{"compound": "CrCS", "space_group": "Pmn2₁", "method": "MACE-MPA-0 (machine-learned potential)", "remark": "doubtful: it relaxed to a cell whose proportions differ from the given one's by over 8%", "B0 [GPa]": 70}
{"compound": "Mg4S2SeTe", "space_group": "P3m1", "system": "(11-20) surface, 8.4 Å film", "method": "GGA-PBEsol", "surface energy γ [J m-2]": 0.41}
{"compound": "MoWNb₂S₈", "space_group": "Pmm2", "system": "point defect In_Nb (site 2 of 2), substitution level 1/4", "method": "optB88-vdW", "remark": "doubtful: the cells may differ in a second way, such as a distortion that only some of them made, so their differences needn't come from the stated change", "near-Fermi-level density of states (DOS, window half-width ≈ 0.4 eV) [states/eV per atom]": 0.296}
{"compound": "Ga₂In₃Al₅As₁₀", "space_group": "Pm", "method": "HSE06 hybrid DFT", "calculated electronic band gap [eV]": 1.47}